DFT results

formula; system; functional; remark; log10(k_des/s⁻¹) for molecular desorption at 150 °C; log10(k_des/s⁻¹) for molecular desorption at 250 °C
bare (110) face of tungsten; "bis(tert-butylimido)bis(dimethylamido)molybdenum adsorbed on a full inhibitor layer of acetic acid (bound by AcOH → C2H3O2* + ½ H2; 7.4 per nm²), 1.48 nm² periodic slab model"; transition-state theory on optB88-vdW//r2SCAN+rVV10; "not checked against measurements; with estimated vibrations"; 10.3; 12.2